Calculated properties

At the Boltzmann equation in PBEsol level, Zn2MgP2 (space group P-3m1) (temperature: 300) shows a directionally averaged lattice thermal conductivity κl at room temperature from the phonon BTE with PBEsol force constants of 3.86 W/m-K, a lowest directional κL at room temperature from the PBEsol phonon Boltzmann transport equation of 2.93 W/m-K, a max/min anisotropy ratio of κ_lat at room temperature from Boltzmann transport calculations using the PBEsol functional of 1.48, an average phonon linewidth-to-frequency ratio at room temperature from the Boltzmann transport equation with PBEsol of 4.60 % and a relative contribution of phonon coherences to the lattice thermal conductivity at room temperature (BTE, PBEsol) of 6.00 %. According to Boltzmann equation in PBEsol, Al2ZnSe2S2 (space group C2) (temperature: 300) has a directionally averaged lattice thermal conductivity κl at room temperature from the phonon BTE with PBEsol force constants of 9.27 W/m-K, a lowest directional κL at room temperature from the PBEsol phonon Boltzmann transport equation of 8.28 W/m-K, a max/min anisotropy ratio of κ_lat at room temperature from Boltzmann transport calculations using the PBEsol functional of 1.23, an average phonon linewidth-to-frequency ratio at room temperature from the Boltzmann transport equation with PBEsol of 1.00 % and a relative contribution of phonon coherences to the lattice thermal conductivity at room temperature (BTE, PBEsol) of 1.00 %. At the Boltzmann equation in PBEsol level, InAgTeSe (space group I212121) (temperature: 300) (remark: without scattering by electrons) shows a directionally averaged lattice thermal conductivity κl at room temperature from the phonon BTE with PBEsol force constants of 1.36 W/m-K, a lowest directional κL at room temperature from the PBEsol phonon Boltzmann transport equation of 1.33 W/m-K and a max/min anisotropy ratio of κ_lat at room temperature from Boltzmann transport calculations using the PBEsol functional of 1.04. At the Boltzmann equation in PBEsol level, La3YS6 (space group R-3) (temperature: 300) shows a directionally averaged lattice thermal conductivity κl at room temperature from the phonon BTE with PBEsol force constants of 3.32 W/m-K, a lowest directional κL at room temperature from the PBEsol phonon Boltzmann transport equation of 2.81 W/m-K, a max/min anisotropy ratio of κ_lat at room temperature from Boltzmann transport calculations using the PBEsol functional of 1.27, an average phonon linewidth-to-frequency ratio at room temperature from the Boltzmann transport equation with PBEsol of 1.52 % and a relative contribution of phonon coherences to the lattice thermal conductivity at room temperature (BTE, PBEsol) of 6.49 %. At the Boltzmann equation in PBEsol level, ordered Mg0.5Zn0.5O (space group P3m1) (temperature: 300) shows a directionally averaged lattice thermal conductivity κl at room temperature from the phonon BTE with PBEsol force constants of 41.86 W/m-K, a lowest directional κL at room temperature from the PBEsol phonon Boltzmann transport equation of 32.29 W/m-K, a max/min anisotropy ratio of κ_lat at room temperature from Boltzmann transport calculations using the PBEsol functional of 1.44, an average phonon linewidth-to-frequency ratio at room temperature from the Boltzmann transport equation with PBEsol of 0.91 % and a relative contribution of phonon coherences to the lattice thermal conductivity at room temperature (BTE, PBEsol) of 0.28 %. At the Boltzmann equation in PBEsol level, BeZnTe2 (space group I-42d) (temperature: 300) shows a directionally averaged lattice thermal conductivity κl at room temperature from the phonon BTE with PBEsol force constants of 16.93 W/m-K, a lowest directional κL at room temperature from the PBEsol phonon Boltzmann transport equation of 16.03 W/m-K, a max/min anisotropy ratio of κ_lat at room temperature from Boltzmann transport calculations using the PBEsol functional of 1.08, an average phonon linewidth-to-frequency ratio at room temperature from the Boltzmann transport equation with PBEsol of 0.54 % and a relative contribution of phonon coherences to the lattice thermal conductivity at room temperature (BTE, PBEsol) of 0.82 %. At the Boltzmann equation in PBEsol level, Lu3Sb5O12 (space group I-43m) (temperature: 300, grain: 20) shows a directionally averaged lattice thermal conductivity κl at room temperature from the phonon BTE with PBEsol force constants of 1.22 W/m-K, a lowest directional κL at room temperature from the PBEsol phonon Boltzmann transport equation of 1.22 W/m-K, a max/min anisotropy ratio of κ_lat at room temperature from Boltzmann transport calculations using the PBEsol functional of 1.00, an average phonon linewidth-to-frequency ratio at room temperature from the Boltzmann transport equation with PBEsol of 5.37 %, a relative contribution of phonon coherences to the lattice thermal conductivity at room temperature (BTE, PBEsol) of 39.11 % and an average lattice thermal conductivity for a grain size of 20 nm at room temperature (BTE, PBEsol) of 0.846 W/m-K. At the Boltzmann equation in PBEsol level, ordered Ge0.125Si0.875 (space group P-43m) (temperature: 300) shows a directionally averaged lattice thermal conductivity κl at room temperature from the phonon BTE with PBEsol force constants of 54.00 W/m-K, a lowest directional κL at room temperature from the PBEsol phonon Boltzmann transport equation of 54.00 W/m-K, a max/min anisotropy ratio of κ_lat at room temperature from Boltzmann transport calculations using the PBEsol functional of 1.00, an average phonon linewidth-to-frequency ratio at room temperature from the Boltzmann transport equation with PBEsol of 0.41 % and a relative contribution of phonon coherences to the lattice thermal conductivity at room temperature (BTE, PBEsol) of 0.45 %. According to Boltzmann equation in PBEsol, lithium calcium germanate (space group I-42m) (temperature: 300, grain: 20) has a directionally averaged lattice thermal conductivity κl at room temperature from the phonon BTE with PBEsol force constants of 6.71 W/m-K, a lowest directional κL at room temperature from the PBEsol phonon Boltzmann transport equation of 4.82 W/m-K, a max/min anisotropy ratio of κ_lat at room temperature from Boltzmann transport calculations using the PBEsol functional of 1.59, an average phonon linewidth-to-frequency ratio at room temperature from the Boltzmann transport equation with PBEsol of 2.15 %, a relative contribution of phonon coherences to the lattice thermal conductivity at room temperature (BTE, PBEsol) of 5.44 % and an average lattice thermal conductivity for a grain size of 20 nm at room temperature (BTE, PBEsol) of 3.67 W/m-K. According to Boltzmann equation in PBEsol, SnHgCu2SeS3 (space group Cm) (temperature: 300) (remark: without scattering by electrons) has a directionally averaged lattice thermal conductivity κl at room temperature from the phonon BTE with PBEsol force constants of 2.20 W/m-K, a lowest directional κL at room temperature from the PBEsol phonon Boltzmann transport equation of 1.67 W/m-K and a max/min anisotropy ratio of κ_lat at room temperature from Boltzmann transport calculations using the PBEsol functional of 1.49. At the Boltzmann equation in PBEsol level, ZnNa2S2 (space group Ibam) (temperature: 300, grain: 20) shows a directionally averaged lattice thermal conductivity κl at room temperature from the phonon BTE with PBEsol force constants of 1.22 W/m-K, a lowest directional κL at room temperature from the PBEsol phonon Boltzmann transport equation of 1.05 W/m-K, a max/min anisotropy ratio of κ_lat at room temperature from Boltzmann transport calculations using the PBEsol functional of 1.46, an average phonon linewidth-to-frequency ratio at room temperature from the Boltzmann transport equation with PBEsol of 7.04 %, a relative contribution of phonon coherences to the lattice thermal conductivity at room temperature (BTE, PBEsol) of 21.37 % and an average lattice thermal conductivity for a grain size of 20 nm at room temperature (BTE, PBEsol) of 0.837 W/m-K. At the Boltzmann equation in PBEsol level, Zn2Ge3O8 (space group P4332) (temperature: 300) shows a directionally averaged lattice thermal conductivity κl at room temperature from the phonon BTE with PBEsol force constants of 10.20 W/m-K, a lowest directional κL at room temperature from the PBEsol phonon Boltzmann transport equation of 10.20 W/m-K, a max/min anisotropy ratio of κ_lat at room temperature from Boltzmann transport calculations using the PBEsol functional of 1.00, an average phonon linewidth-to-frequency ratio at room temperature from the Boltzmann transport equation with PBEsol of 1.47 % and a relative contribution of phonon coherences to the lattice thermal conductivity at room temperature (BTE, PBEsol) of 4.79 %. At the Boltzmann equation in PBEsol level, GaZn2CuTe4 (space group I-42m) (temperature: 300) shows a directionally averaged lattice thermal conductivity κl at room temperature from the phonon BTE with PBEsol force constants of 12.18 W/m-K, a lowest directional κL at room temperature from the PBEsol phonon Boltzmann transport equation of 12.01 W/m-K, a max/min anisotropy ratio of κ_lat at room temperature from Boltzmann transport calculations using the PBEsol functional of 1.02, an average phonon linewidth-to-frequency ratio at room temperature from the Boltzmann transport equation with PBEsol of 1.05 % and a relative contribution of phonon coherences to the lattice thermal conductivity at room temperature (BTE, PBEsol) of 1.13 %. According to Boltzmann equation in PBEsol, Al2MgGeN4 (space group Pmn21) (temperature: 300) has a directionally averaged lattice thermal conductivity κl at room temperature from the phonon BTE with PBEsol force constants of 78.91 W/m-K, a lowest directional κL at room temperature from the PBEsol phonon Boltzmann transport equation of 74.39 W/m-K, a max/min anisotropy ratio of κ_lat at room temperature from Boltzmann transport calculations using the PBEsol functional of 1.09, an average phonon linewidth-to-frequency ratio at room temperature from the Boltzmann transport equation with PBEsol of 0.32 % and a relative contribution of phonon coherences to the lattice thermal conductivity at room temperature (BTE, PBEsol) of 0.23 %. At the Boltzmann equation in PBEsol level, AlSiCN (space group P3m1) (temperature: 300) shows a directionally averaged lattice thermal conductivity κl at room temperature from the phonon BTE with PBEsol force constants of 288.12 W/m-K, a lowest directional κL at room temperature from the PBEsol phonon Boltzmann transport equation of 218.40 W/m-K, a max/min anisotropy ratio of κ_lat at room temperature from Boltzmann transport calculations using the PBEsol functional of 1.48, an average phonon linewidth-to-frequency ratio at room temperature from the Boltzmann transport equation with PBEsol of 0.20 % and a relative contribution of phonon coherences to the lattice thermal conductivity at room temperature (BTE, PBEsol) of 0.02 %. According to Boltzmann equation in PBEsol, InCu2BSe4 (space group I-4) (temperature: 300) has a directionally averaged lattice thermal conductivity κl at room temperature from the phonon BTE with PBEsol force constants of 3.59 W/m-K, a lowest directional κL at room temperature from the PBEsol phonon Boltzmann transport equation of 3.38 W/m-K, a max/min anisotropy ratio of κ_lat at room temperature from Boltzmann transport calculations using the PBEsol functional of 1.09, an average phonon linewidth-to-frequency ratio at room temperature from the Boltzmann transport equation with PBEsol of 2.36 % and a relative contribution of phonon coherences to the lattice thermal conductivity at room temperature (BTE, PBEsol) of 3.61 %. According to Boltzmann equation in PBEsol, Sr3Ge2P4 (space group P21/c) (temperature: 300) has a directionally averaged lattice thermal conductivity κl at room temperature from the phonon BTE with PBEsol force constants of 3.82 W/m-K, a lowest directional κL at room temperature from the PBEsol phonon Boltzmann transport equation of 3.40 W/m-K, a max/min anisotropy ratio of κ_lat at room temperature from Boltzmann transport calculations using the PBEsol functional of 1.28, an average phonon linewidth-to-frequency ratio at room temperature from the Boltzmann transport equation with PBEsol of 1.34 % and a relative contribution of phonon coherences to the lattice thermal conductivity at room temperature (BTE, PBEsol) of 6.98 %.